Simulation summary

HSE06+D3 predicts that C<sub>2</sub>H<sub>9</sub>N<sub>4</sub>O<sub>4</sub>As (Cc, monoclinic) has an average of the 4 shortest interatomic distances from the As site of 1.646 Å.
PBEsol gives Cs<sub>2</sub>CuAsCl<sub>6</sub> (Fm-3m, cubic) (remark: doubtful) an average of the 4 shortest interatomic distances from the As site of 2.527 Å.
HSE06 gives RbAsI<sub>4</sub>O<sub>12</sub> (C2, monoclinic) an average of the 4 shortest interatomic distances from the As site of 1.939 Å.
r2SCAN gives ordered In<sub>0.6</sub>Ga<sub>0.4</sub>As<sub>0.4</sub>Sb<sub>0.6</sub> (C2, monoclinic) an average of the 4 shortest interatomic distances from the As site of 2.610 Å.
r2SCAN predicts that In5GaAl2N4As4 (Pm) has an average of the 4 shortest interatomic distances from the As site of 2.475 Å.
r2SCAN gives SrTiAs2O8 (C2/c) an average of the 4 shortest interatomic distances from the As site of 1.695 Å.
HSE06 gives BaSiAs2O8 (C2/m) an average of the 4 shortest interatomic distances from the As site of 1.688 Å.
r2SCAN predicts that In<sub>2</sub>Ga<sub>2</sub>Al<sub>2</sub>AsN<sub>5</sub> (C2, monoclinic) has an average of the 4 shortest interatomic distances from the As site of 2.376 Å.
r2SCAN gives monoclinic Al4As4GaInP2 (Cm, #8) an average of the 4 shortest interatomic distances from the As site of 2.474 Å.
PBEsol gives ordered In<sub>0.75</sub>Al<sub>0.25</sub>P<sub>0.5</sub>As<sub>0.5</sub> (Cm, monoclinic) an average of the 4 shortest interatomic distances from the As site of 2.578 Å.
HSE06 gives AuAsTe (C2/c) an average of the 4 shortest interatomic distances from the As site of 2.626 Å.
r2SCAN gives ordered In<sub>0.75</sub>Ga<sub>0.25</sub>P<sub>0.75</sub>As<sub>0.25</sub> (Cm, monoclinic) an average of the 4 shortest interatomic distances from the As site of 2.596 Å.
PBEsol gives As2AlN3 (Cm) an average of the 4 shortest interatomic distances from the As site of 2.194 Å.